Computed values

With HSE06 hybrid DFT, we obtain for Hᵢ–Hᵢ in ferroelectric orthorhombic hafnia (charge +1, spin 1/2, about C1 symmetry, nucleus: H with 1 O at 0.97 Å and 2 Hf at 2.44 to 2.45 Å, part of the defect, 2.9 Å from the atom with the most spin) (remark: this charge is never the stable one; the electron may be partly the host's own) an A_iso(¹H) of -0.02 MHz, a ¹H anisotropic hyperfine constant b (A∥ = a + 2b) of 2.05 MHz and a Voronoi spin population of the atom of 0.003 electrons.
Calculations on Hᵢ–Va_As in zincblende gallium(III) arsenide [F4̄3m, cubic] (charge +1, spin 1/2, about Cs symmetry, nucleus: H with 1 Ga at 1.60 Å, part of the defect, 2.79 Å from the atom with the most spin) with PBEsol on HSE06 geometries (remark: this charge is never the stable one) yield an A_iso(¹H) of 26.8 MHz, a ¹H anisotropic hyperfine constant b (A∥ = a + 2b) of 4.33 MHz and a Voronoi spin population of the atom of 0.089 electrons.
With r2SCAN on HSE06 geometries, we obtain for Hᵢ–Va_N in β-silicon nitride (charge -1, spin 1/2, on the N site with 3 Si at a mean 1.74 Å, about C1 symmetry, nucleus: H with 2 Si at 1.58 to 1.71 Å, part of the defect, 1.58 Å from the atom with the most spin) (remark: this charge is never the stable one) an A_iso(¹H) of 19.1 MHz, a ¹H anisotropic hyperfine constant b (A∥ = a + 2b) of -7.20 MHz and a Voronoi spin population of the atom of 0.079 electrons.
Calculations on Hᵢ–Va_Ga in β-gallium(III) oxide (charge -1, spin 1/2, on the Ga site with 4 O at a mean 1.84 Å, about Cs symmetry, nucleus: H with 1 O at 0.97 Å, part of the defect, 6.45 Å from the atom with the most spin) with PBEsol on HSE06 geometries yield an A_iso(¹H) of -0.03 MHz, a ¹H anisotropic hyperfine constant b (A∥ = a + 2b) of 0.38 MHz and a Voronoi spin population of the atom of 0.000 electrons.
Calculations on Hᵢ–O_N in sinoite (disilicon dinitride oxide) (charge +1, spin 1/2, about C1 symmetry, nucleus: H with 2 O at 2.34 to 2.42 Å and 2 N at 2.52 to 2.53 Å, part of the defect and with the most spin) with HSE06 hybrid DFT (remark: this charge is never the stable one) yield an A_iso(¹H) of 1418 MHz, a ¹H anisotropic hyperfine constant b (A∥ = a + 2b) of 1.12 MHz, a Voronoi spin population of the atom of 0.853 electrons and a s contribution to the site's PAW-sphere spin magnetisation of 0.380 electrons.
Calculations on Hᵢ–Fe_Ga in wurtzite gallium(III) nitride [P6₃mc, hexagonal] (charge 0, spin 2, about Cs symmetry, nucleus: H with 1 N at 1.02 Å and 1 Fe at 1.87 Å, part of the defect, 1.87 Å from the atom with the most spin) with DD-PBE0 on HSE06 geometries yield an A_iso(¹H) of 0.00 MHz, a ¹H anisotropic hyperfine constant b (A∥ = a + 2b) of 9.44 MHz and a Voronoi spin population of the atom of 0.011 electrons.
Calculations on Hᵢ–N_O in α-quartz silicon dioxide (charge +1, spin 1/2, about C1 symmetry, nucleus: H with 1 N at 1.03 Å, part of the defect, 1.03 Å from the atom with the most spin) with DD-PBE0 on HSE06 geometries yield an A_iso(¹H) of -65.7 MHz, a ¹H anisotropic hyperfine constant b (A∥ = a + 2b) of 29.6 MHz and a Voronoi spin population of the atom of 0.051 electrons.
With PBEsol on HSE06 geometries, we obtain for Hᵢ–P_C in 4H-silicon carbide (4H polytype, charge +1, spin 1/2, on the hexagonal site of C, about Cs symmetry, nucleus: H with 1 P at 1.72 Å and 1 Si at 1.95 Å, part of the defect and with the most spin) (remark: this charge is never the stable one) an A_iso(¹H) of 650 MHz, a ¹H anisotropic hyperfine constant b (A∥ = a + 2b) of 2.13 MHz and a Voronoi spin population of the atom of 0.321 electrons.
Calculations on the Hᵢ defect in monoclinic zirconium dioxide (charge 0, spin 1/2, about C1 symmetry, nucleus: H with 1 O at 0.98 Å and 1 Zr at 2.36 Å, part of the defect, 2.36 Å from the atom with the most spin) with DD-PBE0 on HSE06 geometries (remark: this charge is never the stable one) yield an A_iso(¹H) of 6.27 MHz, a ¹H anisotropic hyperfine constant b (A∥ = a + 2b) of 2.38 MHz and a Voronoi spin population of the atom of 0.011 electrons.
Calculations on Ge on Al's site next to interstitial H in alpha-Al2O3 [R-3c] (charge +1, spin 1/2, about C1 symmetry, nucleus: H with 1 O at 0.99 Å, part of the defect, 3.37 Å from the atom with the most spin) with HSE06 hybrid DFT (remark: this charge is never the stable one) yield an A_iso(¹H) of 39.0 MHz, a ¹H anisotropic hyperfine constant b (A∥ = a + 2b) of 2.45 MHz, a Voronoi spin population of the atom of 0.013 electrons and a s contribution to the site's PAW-sphere spin magnetisation of 0.009 electrons.
Calculations on Hᵢ–N_O in rutile germania [P4₂/mnm, tetragonal] (charge +1, spin 1/2, about Cs symmetry, nucleus: H with 1 O at 0.99 Å, part of the defect, 2.85 Å from the atom with the most spin) with DD-PBE0 on HSE06 geometries yield an A_iso(¹H) of 0.93 MHz, a ¹H anisotropic hyperfine constant b (A∥ = a + 2b) of 2.96 MHz and a Voronoi spin population of the atom of 0.000 electrons.
With DD-PBE0 on HSE06 geometries, we obtain for Oᵢ–Hᵢ in c-silicon (charge 0, spin 1/2, about Cs symmetry, nucleus: H with 2 Si at 1.56 to 1.72 Å, part of the defect, 1.72 Å from the atom with the most spin) (remark: this charge is never the stable one; probably depends on the cell's size) an A_iso(¹H) of -19.1 MHz, a ¹H anisotropic hyperfine constant b (A∥ = a + 2b) of 7.38 MHz and a Voronoi spin population of the atom of 0.056 electrons.
Calculations on Hᵢ–Va_Al in w-aluminum nitride (charge +1, spin 3/2, about Cs symmetry, nucleus: H with 1 N at 1.02 Å, part of the defect, 2.61 Å from the atom with the most spin) with HSE06 hybrid DFT (remark: a state with opposed spins is lower; the ground state is unsure) yield an A_iso(¹H) of 0.14 MHz, a ¹H anisotropic hyperfine constant b (A∥ = a + 2b) of 1.95 MHz, a Voronoi spin population of the atom of 0.047 electrons and a site-projected net spin of p character (PAW sphere) of 0.002 electrons.
With r2SCAN on HSE06 geometries, we obtain for Hᵢ–N_C in cubic diamond (carbon) (charge +1, spin 1/2, about C3v symmetry, nucleus: H with 1 N at 1.07 Å and 1 C at 1.20 Å, part of the defect, 1.2 Å from the atom with the most spin) an A_iso(¹H) of -16.1 MHz, a ¹H anisotropic hyperfine constant b (A∥ = a + 2b) of 72.3 MHz and a Voronoi spin population of the atom of 0.126 electrons.
With r2SCAN on HSE06 geometries, we obtain for the Hᵢ defect in cubic yttria (charge 0, spin 1/2, about C3 symmetry, nucleus: H with 6 O at 2.43 to 2.51 Å and 4 Y at 2.44 to 2.48 Å, part of the defect and with the most spin) (remark: this charge is never the stable one) an A_iso(¹H) of 1104 MHz, a ¹H anisotropic hyperfine constant b (A∥ = a + 2b) of 0.85 MHz and a Voronoi spin population of the atom of 0.584 electrons.
Calculations on Hᵢ–Hᵢ in h-boron nitride [P6₃/mmc, hexagonal] (at the measured lattice, charge +1, spin 1/2, about Cs symmetry, nucleus: H with 1 B at 1.34 Å, part of the defect and with the most spin) with HSE06 hybrid DFT (remark: this charge is never the stable one) yield an A_iso(¹H) of 739 MHz, a ¹H anisotropic hyperfine constant b (A∥ = a + 2b) of 11.6 MHz, a Voronoi spin population of the atom of 0.343 electrons, a s contribution to the site's PAW-sphere spin magnetisation of 0.195 electrons and a site-projected net spin of p character (PAW sphere) of 0.005 electrons.
With DD-PBE0 on HSE06 geometries, we obtain for interstitial H next to interstitial O in HfZrO4 [Pc] (polar orthorhombic phase, Hf and Zr in alternate (001) planes, charge 0, spin 1/2, about C1 symmetry, nucleus: H with 1 O at 0.99 Å and 1 Zr at 2.27 Å, part of the defect, 3.2 Å from the atom with the most spin) (remark: this charge is never the stable one) an A_iso(¹H) of 3.85 MHz, a ¹H anisotropic hyperfine constant b (A∥ = a + 2b) of 2.25 MHz and a Voronoi spin population of the atom of 0.003 electrons.
With PBEsol on HSE06 geometries, we obtain for interstitial H next to interstitial H in rutile TiO2 [P42/mnm] (charge +1, spin 1/2, about C1 symmetry, nucleus: H with 1 O at 0.98 Å, part of the defect, 6.18 Å from the atom with the most spin) (remark: this charge is never the stable one) an A_iso(¹H) of 0.01 MHz, a ¹H anisotropic hyperfine constant b (A∥ = a + 2b) of 0.20 MHz and a Voronoi spin population of the atom of 0.000 electrons.
With HSE06 hybrid DFT, we obtain for a vacancy of Mg next to interstitial H in MgO [Fm-3m] (charge 0, spin 1/2, about C4v symmetry, nucleus: H with 1 O at 0.98 Å, part of the defect, 3.13 Å from the atom with the most spin) (remark: HSE06, which gave the structure, may spread the hole too far) an A_iso(¹H) of 0.04 MHz, a ¹H anisotropic hyperfine constant b (A∥ = a + 2b) of 2.08 MHz and a Voronoi spin population of the atom of -0.002 electrons.
With PBEsol on HSE06 geometries, we obtain for Hᵢ–Va_Ga in InGaZnO₄ (IGZO) [P2/m, monoclinic] (Ga and Zn ordered in rows, charge -1, spin 1/2, about C1 symmetry, nucleus: H with 1 O at 0.98 Å, part of the defect, 2.71 Å from the atom with the most spin) (remark: this charge is never the stable one) an A_iso(¹H) of 0.03 MHz, a ¹H anisotropic hyperfine constant b (A∥ = a + 2b) of 1.60 MHz and a Voronoi spin population of the atom of -0.001 electrons.